Calculated properties

Calculations on a ligand-exchange intermediate for TaI5(g) + TiCl4(g) → TaClI4(g) + TiCl3I(g) (total spin 0, having both the existing and the new bonds) with ωB97X-D3(BJ) yield an entropy relative to the separated reactants at 298 K and 1 bar of -179.0 J/(mol K), an I–Ti bond length (additional bond between the reactants) of 2.83 Å, an order of the additional iodine-titanium bond between the two reacting species from Mayer analysis of 0.58 and a Hirshfeld partial charge summed over the first reactant's atoms of 0.23 e.